transition-state theory on PBEsol with r²SCAN+rVV10's prefactor gives a single Co adatom on Ag(110) (remark: the same calculation in r2SCAN+rVV10 missed its lab check on barriers; the adatom is metastable, as it's lower once it enters or rearranges the surface; the prefactor is assumed, and may be tenfold off) a rate per path of exchange with a surface atom (25 °C) of 6.9e+06 s⁻¹, a rate per path of exchange with a surface atom (100 °C) of 9e+07 s⁻¹, a rate per path of exchange with a surface atom (250 °C) of 1.7e+09 s⁻¹ and a rate per path of exchange with a surface atom (400 °C) of 8.6e+09 s⁻¹. transition-state theory on RPBE with r²SCAN+rVV10's prefactor predicts that an isolated Cr adatom on Pt(100) (remark: the same calculation in r2SCAN+rVV10 missed its lab check on barriers; the prefactor is assumed, and may be tenfold off) has a rate per path of exchange with a surface atom (25 °C) of 1.3e+06 s⁻¹, a rate per path of exchange with a surface atom (100 °C) of 2.6e+07 s⁻¹, a rate per path of exchange with a surface atom (250 °C) of 8.1e+08 s⁻¹ and a rate per path of exchange with a surface atom (400 °C) of 5.4e+09 s⁻¹. transition-state theory on PBEsol with r²SCAN+rVV10's prefactor predicts that an isolated Zr adatom on Mo(211) (remark: the same calculation in r2SCAN+rVV10 missed its lab check on barriers; the prefactor is assumed, and may be tenfold off) has a rate per path of exchange with a surface atom (25 °C) of 2.4e-13 s⁻¹, a rate per path of exchange with a surface atom (100 °C) of 2.5e-08 s⁻¹, a rate per path of exchange with a surface atom (250 °C) of 0.013 s⁻¹ and a rate per path of exchange with a surface atom (400 °C) of 20 s⁻¹. transition-state theory on RPBE with r²SCAN+rVV10's prefactor gives an isolated Mg adatom on Au(100) (remark: the same calculation in r2SCAN+rVV10 missed its lab check on barriers; the prefactor is assumed, and may be tenfold off; only a scale, as the barrier is under 3 kT) a rate per path of exchange with a surface atom (250 °C) of 4.7e+11 s⁻¹ and a rate per path of exchange with a surface atom (400 °C) of 8.3e+11 s⁻¹. transition-state theory on PBEsol predicts that a single Ta adatom on Al(111) under 3% of biaxial tension (remark: not checked against measurements; the prefactor is assumed, and may be tenfold off; only a scale, as the barrier is under 3 kT) has a rate per path of exchange with a surface atom (250 °C) of 6.7e+11 s⁻¹ and a rate per path of exchange with a surface atom (400 °C) of 1.6e+12 s⁻¹. transition-state theory on r²SCAN+rVV10 with RPBE's prefactor predicts that an isolated Ge adatom on Ni(100) (remark: this method missed its lab check on barriers; the prefactor is assumed, and may be tenfold off) has a rate per path of exchange with a surface atom (25 °C) of 1.1e-06 s⁻¹, a rate per path of exchange with a surface atom (100 °C) of 0.0058 s⁻¹, a rate per path of exchange with a surface atom (250 °C) of 100 s⁻¹ and a rate per path of exchange with a surface atom (400 °C) of 22000 s⁻¹.